First-principles data

crystal, case, method, remark, elastic constant C44 [GPa], elastic constant C55 [GPa], elastic constant C66 [GPa]
"HfO2:Al (Pca2₁, 6.25% cation-site substitution, 1.56% of O sites vacant for charge balance)", "(001) thin film under +1% epitaxial strain, equal biaxial, one Hf30Al2O63 SQS supercell, single-domain, Cartesian 1 along the longest lattice vector of the polar cell, 3 along +P with fluorite as the zero of polarization", LDA, not checked against measurements, 72, 57, 102
polar orthorhombic (Pca21) ZrO2 with Sc on 6.25% of the cation sites and compensating vacancies on 1.56% of the O sites, "(111) film at +1% biaxial strain, one quasi-random Zr30Sc2O63 cell, single domain, axis 1 the long one and 3 along the polarization as counted from fluorite", r2SCAN, not checked against measurements, 76, 66, 102
"Hf0.5Zr0.5O2:Be (Pca2₁, 3.12% cation-site substitution, 1.56% of O sites vacant for charge balance)", "(001) thin film under +2% epitaxial strain, equal biaxial, one Zr16Hf15BeO63 SQS supercell, single-domain, Cartesian 1 along the longest lattice vector of the polar cell, 3 along +P with fluorite as the zero of polarization", r2SCAN, not checked against measurements, 79, 54, 89
"HfO2:Cd (Pca2₁, 6.25% cation-site substitution, 3.12% of O sites vacant for charge balance)", "0 GPa, Hf30Cd2O62 quasirandom supercell, single configuration, single domain, 1-axis on the long axis, 3-axis on the polarization vector as defined from cubic fluorite", PBEsol, not checked against measurements, 79, 78, 110
"HfO2:Nd (Pca2₁, 6.25% cation-site substitution, 1.56% of O sites vacant for charge balance)", "(111) thin film under -2% epitaxial strain, equal biaxial, one Hf30Nd2O63 SQS supercell, single-domain, Cartesian 1 along the longest lattice vector of the polar cell, 3 along +P with fluorite as the zero of polarization", r2SCAN+rVV10, not checked against measurements, 91, 86, 124
polar orthorhombic (Pca21) Hf0.5Zr0.5O2 with Ba on 3.12% of the cation sites and compensating vacancies on 1.56% of the O sites, "(001) film at -2% biaxial strain, one quasi-random Zr16Hf15BaO63 cell, single domain, axis 1 the long one and 3 along the polarization as counted from fluorite", r2SCAN+rVV10, not checked against measurements, 94, 98, 137
polar orthorhombic HfO2 with Ti substituting for 6.25% of the cations, "(111) thin film under +2% epitaxial strain, equal biaxial, one Hf30Ti2O64 SQS supercell, single-domain, Cartesian 1 along the longest lattice vector of the polar cell, 3 along +P with fluorite as the zero of polarization", LDA, not checked against measurements, 86, 70, 122
"HfO2:Si in the polar orthorhombic phase at 6.25% cation substitution, the dopants filling adjacent (010) cation planes in turn", "0 GPa, relaxed Hf30Si2O64 supercell, single domain, 1-axis on the long axis, 3-axis on the polarization vector as defined from cubic fluorite", PBEsol, not checked against measurements; linear only in small strains, 79, 58, 106
polar Pca2₁ phase of Hf0.5Zr0.5O2 with 12.5 cat.% Gd and 12.5 cat.% Ta, "0 GPa, Hf12Zr12Gd4Ta4O64 quasirandom supercell, single configuration, single domain, 1-axis on the long axis, 3-axis on the polarization vector as defined from cubic fluorite", r2SCAN, not checked against measurements, 84, 73, 115
"polar orthorhombic (Pca21) Hf0.5Zr0.5O2 with Y on 3.12% of the cation sites, Ga on 3.12% of the cation sites and compensating vacancies on 1.56% of the O sites", "stress-free, one quasi-random Hf15Zr15YGaO63 cell, single domain, axis 1 the long one and 3 along the polarization as counted from fluorite", PBEsol, not checked against measurements, 75, 74, 112
"ZrO2:Y (Pca2₁, 12.5% cation-site substitution, 3.12% of O sites vacant for charge balance)", "0 GPa, Zr28Y4O62 quasirandom supercell, single configuration, single domain, 1-axis on the long axis, 3-axis on the polarization vector as defined from cubic fluorite", r2SCAN+rVV10, not checked against measurements; a more distorted form of the stress-free polar phase is lower, 71, 68, 99
"ZrO2:Ni (Pca2₁, 9.38% cation-site substitution, 4.69% of O sites vacant for charge balance)", "0 GPa, Zr29Ni3O61 quasirandom supercell, single configuration, single domain, 1-axis on the long axis, 3-axis on the polarization vector as defined from cubic fluorite", r2SCAN+rVV10, not checked against measurements, 54, 64, 78
polar Pca2₁ phase of ZrO2 with 12.5 cat.% Gd and F on 6.25% of anion sites, "0 GPa, Zr28Gd4O60F4 quasirandom supercell, single configuration, single domain, 1-axis on the long axis, 3-axis on the polarization vector as defined from cubic fluorite", PBEsol, not checked against measurements, 74, 75, 104
"HfO2:Ni (Pca2₁, 9.38% cation-site substitution, 4.69% of O sites vacant for charge balance)", "0 GPa, Hf29Ni3O61 quasirandom supercell, single configuration, single domain, 1-axis on the long axis, 3-axis on the polarization vector as defined from cubic fluorite", r2SCAN+rVV10, not checked against measurements, 71, 74, 98
polar orthorhombic HfO2 with Sn substituting for 25% of the cations, "0 GPa, Hf24Sn8O64 quasirandom supercell, single configuration, single domain, 1-axis on the long axis, 3-axis on the polarization vector as defined from cubic fluorite", r2SCAN+rVV10, not checked against measurements, 93, 66, 124
polar orthorhombic (Pca21) ZrO2 with La on 6.25% of the cation sites and compensating vacancies on 1.56% of the O sites, "(001) film at +3% biaxial strain, one quasi-random Zr30La2O63 cell, single domain, axis 1 the long one and 3 along the polarization as counted from fluorite", r2SCAN+rVV10, not checked against measurements, 71, 35, 68
polar orthorhombic (Pca21) Hf0.5Zr0.5O2 with Cd on 6.25% of the cation sites and compensating vacancies on 3.12% of the O sites, "stress-free, one quasi-random Hf15Zr15Cd2O62 cell, single domain, axis 1 the long one and 3 along the polarization as counted from fluorite", HSE06, not checked against measurements, 82, 74, 107
"Hf0.5Zr0.5O2 with niobium on 12.5% of its cation sites and charge-compensating vacancies on 3.12% of its cation sites, in the polar orthorhombic Pca2_1 phase", "0 GPa, Zr14Hf13Nb4O64 quasirandom supercell, single configuration, single domain, 1-axis on the long axis, 3-axis on the polarization vector as defined from cubic fluorite", LDA, not checked against measurements, 84, 91, 129
polar orthorhombic (Pca21) HfO2 with Ti on 9.38% of the cation sites, "stress-free, one quasi-random Hf29Ti3O64 cell, single domain, axis 1 the long one and 3 along the polarization as counted from fluorite", r2SCAN, not checked against measurements, 88, 74, 124
polar orthorhombic HfO2 (No. 29) with 9.38% of the anions replaced by N and 4.69% of the O sites vacant to balance charge, "0 GPa, relaxed Hf32O55N6 supercell, single domain, 1-axis on the long axis, 3-axis on the polarization vector as defined from cubic fluorite", r2SCAN+rVV10, not checked against measurements, 79, 75, 105
polar orthorhombic (Pca21) Hf0.5Zr0.5O2 with Gd on 6.25% of the cation sites and Ta on 6.25% of the cation sites, "stress-free, one quasi-random Hf14Zr14Gd2Ta2O64 cell, single domain, axis 1 the long one and 3 along the polarization as counted from fluorite", LDA, not checked against measurements, 88, 93, 133
"ZrO2:Er (Pca2₁, 6.25% cation-site substitution, 1.56% of O sites vacant for charge balance)", "(001) thin film under +2% epitaxial strain, equal biaxial, one Zr30Er2O63 SQS supercell, single-domain, Cartesian 1 along the longest lattice vector of the polar cell, 3 along +P with fluorite as the zero of polarization", PBEsol, not checked against measurements, 72, 57, 86
polar Pca2₁ phase of ZrO2 with 6.25 cat.% Y and 6.25 cat.% Nb, "(001) thin film under 0% epitaxial strain, equal biaxial, one Zr28Y2Nb2O64 SQS supercell, single-domain, Cartesian 1 along the longest lattice vector of the polar cell, 3 along +P with fluorite as the zero of polarization", LDA, not checked against measurements, 84, 90, 127
"HfO2:Mn (Pca2₁, 6.25% cation-site substitution, 3.12% of O sites vacant for charge balance)", "0 GPa, Hf30Mn2O62 quasirandom supercell, single configuration, single domain, 1-axis on the long axis, 3-axis on the polarization vector as defined from cubic fluorite", LDA, not checked against measurements, 82, 83, 119
"HfO2:Mg (Pca2₁, 3.12% cation-site substitution, 1.56% of O sites vacant for charge balance)", "(001) thin film under +1% epitaxial strain, equal biaxial, one Hf31MgO63 SQS supercell, single-domain, Cartesian 1 along the longest lattice vector of the polar cell, 3 along +P with fluorite as the zero of polarization", PBEsol, not checked against measurements, 83, 76, 113
"La,Gd-codoped polar orthorhombic (Pca2_1) ZrO2 with La on 3.12% and Gd on 3.12% of the cation sites and compensating vacancies on 1.56% of the O sites", "0 GPa, Zr30LaGdO63 quasirandom supercell, single configuration, single domain, 1-axis on the long axis, 3-axis on the polarization vector as defined from cubic fluorite", r2SCAN, not checked against measurements, 81, 75, 107
polar orthorhombic Hf0.5Zr0.5O2 with Te substituting for 3.12% of the cations, "0 GPa, Zr16Hf15TeO64 quasirandom supercell, single configuration, single domain, 1-axis on the long axis, 3-axis on the polarization vector as defined from cubic fluorite", LDA, not checked against measurements, 91, 97, 133
polar orthorhombic ZrO2 (No. 29) with 3.12% of the anions replaced by N and 1.56% of the O sites vacant to balance charge, "-2% biaxially strained single-domain (001) film, Zr32O61N2 cell, axes 1 and 3 along the long axis and the fluorite-referenced polarization, respectively", r2SCAN, not checked against measurements, 84, 90, 130
polar orthorhombic (Pca21) HfO2, "(101) film at +2% biaxial strain, single domain, axis 1 the long one and 3 along the polarization as counted from fluorite", r2SCAN, not checked against measurements, 88, 70, 117
ferroelectric orthorhombic (Pca2_1) ZrO2 with 1.56% uncompensated oxygen vacancies (per O site), "0% biaxially strained single-domain (111) film, Zr32O63 cell, axes 1 and 3 along the long axis and the fluorite-referenced polarization, respectively", r2SCAN, not checked against measurements, 86, 84, 122
"Hf0.5Zr0.5O2:Ca (Pca2₁, 6.25% cation-site substitution, 3.12% of O sites vacant for charge balance)", "(111) thin film under -2% epitaxial strain, equal biaxial, one Hf15Zr15Ca2O62 SQS supercell, single-domain, Cartesian 1 along the longest lattice vector of the polar cell, 3 along +P with fluorite as the zero of polarization", PBEsol, not checked against measurements, 81, 73, 105
polar orthorhombic (Pca21) HfO2 with Bi on 6.25% of the cation sites and compensating vacancies on 1.56% of the O sites, "stress-free, one quasi-random Hf30Bi2O63 cell, single domain, axis 1 the long one and 3 along the polarization as counted from fluorite", HSE06, not checked against measurements, 93, 79, 118